Calculated properties

| crystal | space group | functional | calculated energy gap [eV] |
|---|---|---|---|
| Al5 Mo1 O9 | P3̄ | hybrid DFT (HSE06) | 3.19 |